Computed values

According to r²SCAN+rVV10, LaSbSe in P4/nmm, #129 (element: La) has a field gradient Vzz at La of 0.90 10²¹ V/m², an asymmetry η of the gradient at La of 0.00, a quadrupole coupling of ¹³⁹La of 4.46 MHz and a frequency of ¹³⁹La's highest NQR line of 0.96 MHz. At the r²SCAN+rVV10 level, SrLa3InSe3 in Pm-3m, #221 (element: La) shows a field gradient Vzz at La of -8.29 10²¹ V/m², an asymmetry η of the gradient at La of 0.00, a quadrupole coupling of ¹³⁹La of 41.27 MHz and a frequency of ¹³⁹La's highest NQR line of 8.84 MHz. At the r²SCAN+rVV10 level, anti-Th3P4-type La4Sb3 shows a field gradient Vzz at La of -5.41 10²¹ V/m², an asymmetry η of the gradient at La of 0.00 and a frequency of ¹³⁹La's highest NQR line of 5.78 MHz. According to r²SCAN+rVV10, LaSb2 in Cmce, #64 has a field gradient Vzz at La of 4.36 10²¹ V/m², an asymmetry η of the gradient at La of 0.56 and a frequency of ¹³⁹La's highest NQR line of 4.50 MHz.